Simulation summary

HSE06 on r2SCAN+rVV10 geometries gives Y-substituted, oxygen-deficient TiO2 (α-PbO2 type, 2 Ti replaced and 1 O removed per 12 f.u.) (lowest arrangement found, stress-free, space group P1) (remark: not checked against measurements; the α-PbO2-type cell is partly reconstructed; the α-PbO2-type cell's phonons weren't tested) a calculated energy gap of 4.34 eV.
RPBE//r2SCAN+rVV10 predicts that the etch step *Al + *OH + HF(g) → *Al-F + H2O(g) (HF turning OH into H2O) on AlN(10-10) surface with one OH on every surface Al atom and one H on every surface N atom (0.93 nm² cell) (remark: not checked against measurements; the surface is metastable, as it has a lower form) has an adsorption energy E_ads before reaction (negative = exothermic) of -0.41 eV, an E(separated products) − E(separated reactants) of -0.51 eV, a reaction energy from separated reactants to separated products at the most favorable site found of -0.51 eV, a ΔE_rxn from isolated reactants to adsorbed products (before desorption) of -0.20 eV and a desorption energy of the gas-phase product of -0.30 eV.
r2SCAN on r2SCAN+rVV10 geometries gives a surface Ga atom (bonded to 3 N, and to S of the adsorbate; 0.1 Å above the adsorbate-free surface's top heavy atom) beside reacted EtSH (split into C2H5S (on Ga) and H (on N)) on pristine GaN (10-10) facet (coverage 1.01 per nm²) (remark: other products may be lower) a ground-state q_Bader(Ga) of 1.53 e and an atoms-in-molecules (AIM) charge on Ga with the core vacancy present and its charge counted of 1.79 e.
PBEsol gives Va_Co-Mg_Co in α-cobalt (in the lowest form on its migration path) (remark: a rival form or path lies close; the same calculation in RPBE missed its lab check) a V_rel of 1.4 Å3.